We ran r2SCAN on Au3BiCaF2 (P2_1/c, monoclinic) and found that its formation energy from the elements is -1.76 eV/atom.
We ran PET-MAD, harmonic, on a structure that the potential relaxed and DFT didn't on Ba2PF (Pnma) and found that its minimum optical mode frequency at Γ from a machine-learning force field (MLFF, imaginary modes negative) is 30 cm^-1, its ML-potential frequency of the top Gamma-point phonon excluding the LO shift is 285 cm^-1, its lowest cell-doubling zone-boundary phonon frequency (MLIP, imaginary modes shown as negative) is 16 cm^-1, its most negative phonon frequency (MLIP, 0 if no imaginary modes) is 0 cm^-1, its upper limit of the phonon spectrum predicted by an ML potential is 286 cm^-1 and its first moment of the normalised phonon DOS from a machine-learned potential is 136 cm^-1.